DFT results

Q: What does HSE06 give for Na2O12Sc2SnTi3 (R3) (remark: doubtful: it includes the strain energy of another functional's geometry)?
A: The ΔH_mix relative to NaScTi2O6 (R3) and NaScSn2O6 (R3) is 18.81 meV/atom.